{"compound": "tetragonal Mg₃Sc", "space_group": "P4/mmm", "method": "r2SCAN", "g(EF) [per eV per atom]": 0.71}
{"compound": "tetragonal Fe₄Mn", "space_group": "I4/m", "method": "r2SCAN", "g(EF) [per eV per atom]": 0.76}
{"compound": "In5Bi", "space_group": "R32", "method": "r2SCAN", "g(EF) [per eV per atom]": 0.47}
{"compound": "rhombohedral BeRh₃Ce₂", "space_group": "R-3m", "method": "r2SCAN", "g(EF) [per eV per atom]": 0.76}
{"compound": "rhombohedral Pa₃Li₃Se₈", "space_group": "R-3m", "method": "r²SCAN+rVV10", "g(EF) [per eV per atom]": 0.27}
{"compound": "Mg2Ni3Si", "space_group": "P63/mmc", "method": "r2SCAN", "g(EF) [per eV per atom]": 0.42}
{"compound": "ScMgCoPt", "space_group": "F-43m", "method": "r2SCAN", "g(EF) [per eV per atom]": 0.35}
{"compound": "orthorhombic Rh₆WMg₅", "space_group": "Immm", "method": "r2SCAN", "g(EF) [per eV per atom]": 0.35}
{"compound": "tetragonal Zn₂Hf₃", "space_group": "P4/mmm", "method": "r2SCAN", "g(EF) [per eV per atom]": 0.50}
{"compound": "trigonal In₂Pd₄Zr₃", "space_group": "P-3m1", "method": "r2SCAN", "g(EF) [per eV per atom]": 0.48}
{"compound": "Y6AlTe5", "space_group": "C2/m", "method": "r²SCAN+rVV10", "g(EF) [per eV per atom]": 0.43}
{"compound": "rhombohedral ordered Ta₀.₅Nb₀.₅C", "space_group": "R3m", "method": "r2SCAN", "g(EF) [per eV per atom]": 0.065}
{"compound": "orthorhombic Al₂Au₃La", "space_group": "Cmcm", "method": "r2SCAN", "g(EF) [per eV per atom]": 0.43}
{"compound": "orthorhombic AlRhCa", "space_group": "Pnma", "method": "r2SCAN", "g(EF) [per eV per atom]": 0.48}
{"compound": "Ti5AuZn6", "space_group": "Immm", "method": "r2SCAN", "g(EF) [per eV per atom]": 0.39}
{"compound": "tetragonal Zn₂AuMg₅", "space_group": "I4/mcm", "method": "r2SCAN", "g(EF) [per eV per atom]": 0.24}
{"compound": "rhombohedral VMn₆O₁₂", "space_group": "R-3", "method": "r²SCAN+U", "g(EF) [per eV per atom]": 0.30}
{"compound": "La6Sb2Se3S", "space_group": "C2/m", "method": "r²SCAN+rVV10", "g(EF) [per eV per atom]": 0.42}
{"compound": "hexagonal Ir₄ScB", "space_group": "P6/mmm", "method": "r2SCAN", "g(EF) [per eV per atom]": 0.70}
{"compound": "ScZn5", "space_group": "C2/m", "method": "r2SCAN", "g(EF) [per eV per atom]": 0.33}
{"compound": "tetragonal NiSr₂O₃Cl", "space_group": "P4/nmm", "method": "r²SCAN+U", "g(EF) [per eV per atom]": 0.19}
{"compound": "monoclinic RhWNb₄", "space_group": "P2/m", "method": "r2SCAN", "g(EF) [per eV per atom]": 0.75}
{"compound": "tetragonal Au₃Pd₄Zr", "space_group": "I4/mmm", "method": "r2SCAN", "g(EF) [per eV per atom]": 0.47}
{"compound": "trigonal RhAlBiO₆", "space_group": "P-31c", "method": "r2SCAN", "g(EF) [per eV per atom]": 0.27}